A neutral W-on-Nb antisite in NbWO4 (I41md) (36-atom cell, from the pure elements) was studied in HSE06 (remark: doubtful: it includes the strain energy of another functional's geometry), where its energy of formation equals 2.34 eV.
A neutral molybdenum vacancy (next to 6 S) in orthorhombic TiMo$_{3}$S$_{6}$Se$_{2}$ (#25) (24-atom cell, from the pure elements) was studied in rVV10 (remark: doubtful: the cell, or its vacuum, may be too small for this result), where its energy of formation equals 3.98 eV.
Neutral nickel on the cobalt site in tetragonal FeCo$_{2}$PtNi$_{4}$ (#99) (32-atom cell, from the pure elements) was studied in r2SCAN, where its energy of formation equals -0.01 eV.
Within HSE03, the (110) surface of Al2SiSe (I-42d) (8.0 Å film) (remark: doubtful: it includes the strain energy of another functional's geometry) is found to have a surface energy of 0.74 J/m2.
A neutral chlorine vacancy in hexagonal YH$_{2}$Cl (#191) (32-atom cell, from the pure elements) was studied in PBEsol, where its energy of formation equals 4.06 eV.
Within HISS, the (110) surface plane of tetragonal Pt$_{3}$AuZn$_{4}$ (#123) (6.0 Å film) is found to have an electron work function of 4.72 eV.
Within PBEsol, a neutral tantalum vacancy (site 1 of 3) in rhombohedral Ta$_{7}$Cr (#166) (32-atom cell, Cr-rich) is found to have an energy of formation of 3.47 eV.
Within SevenNet-l3i5 (machine-learned potential), PtSbAs (P213) is found to have a longitudinal sound speed in the polycrystalline material of 3.908 km/s, a transverse wave speed c$_{T}$ in a polycrystalline solid of 1.829 km/s and a θ$_{D}$ from the mean sound velocity of 222.4 K.
Ge substituting for Sn (site 2 of 2) in CdSn3Se4 (P4/mmm) (1 in 12) was studied in AM05 (remark: doubtful: it includes the strain energy of another functional's geometry), where its substitution energy E$_{sub}$ equals 0.83 eV.
Zinc at the arsenic position in enargite Cu$_{3}$AsS$_{4}$ (1 in 4) was studied in r2SCAN, where its substitution energy E$_{sub}$ equals -0.93 eV.
cubic Nb$_{8}$Mn$_{3}$Fe$_{5}$ (#221) was studied in SevenNet-l3i5 (machine-learned potential), where its G$_{VRH}$ equals 37.15 GPa, its Young's modulus (Voigt–Reuss–Hill average) equals 104.8 GPa, its C$_{11}$ equals 249.2 GPa, its C$_{12}$ equals 170.5 GPa, its C$_{44}$ equals 35.77 GPa and its maximum zone-centre phonon frequency ω$_{max}$ of the modelled cell equals 237.2 1/cm.
Within r2SCAN, aluminum at the palladium position in monoclinic PdSnSe$_{3}$ (#12) (1 in 6) is found to have a calculated widest band gap in the vicinity of the Fermi level of 0.690 eV and a calculated energy gap between occupied and unoccupied states of 0.000 eV.
Within HSE06, ZrRh8Sb2 (Immm) is found to have a calculated E$_{gap}$ of 0.00 eV.
The (001) surface of Tl2ZnF4 (I4/mmm) (20.7 Å film) was studied in HISS, where its calculated E$_{gap}$ equals 5.41 eV.
tetragonal LaIrPdGa$_{2}$ (#129) was studied in PET-OMAD-S (machine-learned potential) (remark: doubtful: it relaxed to a cell whose proportions differ from the given one's by over 8%; without LO-TO splitting), where its top zone-centre optical mode equals 215 1/cm.
Within LDA, the (10$\bar{1}$0) surface plane of trigonal Cs$_{2}$KI$_{3}$ (#164) (13.6 Å film) is found to have an E$_{vac}$ − E$_{CBM}$ of 2.14 eV.